Calculated properties

- product complex of the gas-phase abstraction NbH3Cp2 + O → NbH2Cp2 + OH, spin multiplicity 3: ωB97X-D3(BJ) Nb-H distance (bond that the reaction breaks) 2.79 Å, Nb-H Mayer bond order (bond that the reaction breaks) 0.07, O-H distance (bond that the reaction forms) 0.99 Å, O-H Mayer bond order (bond that the reaction forms) 0.91
- vapor-phase conversion of NbH2F3 and AlH3 into NbH3F2 and AlH2F by exchange of ligands: ωB97X-D3(BJ) Nb-H distance (new bond in the first product) 1.71 Å, Nb-H Mayer bond order (new bond in the first product) 0.95, Hirshfeld charge on the Nb in the first product 0.81 e, Al-F distance (new bond in the second product) 1.66 Å, Al-F Mayer bond order (new bond in the second product) 1.08, Hirshfeld charge on the Al in the second product 0.61 e
- vapor-phase conversion of NbH3F2 and BH3 into NbH4F and BH2F by exchange of ligands: ωB97X-D3(BJ) Nb-H distance (new bond in the first product) 1.70 Å, Nb-H Mayer bond order (new bond in the first product) 0.95, Hirshfeld charge on the Nb in the first product 0.75 e, B-F distance (new bond in the second product) 1.32 Å, B-F Mayer bond order (new bond in the second product) 1.21, Hirshfeld charge on the B in the second product 0.26 e